First-principles data

## PH2F3 (#44)
HSE06 hybrid DFT results
calculated min. direct gap: 8.13 eV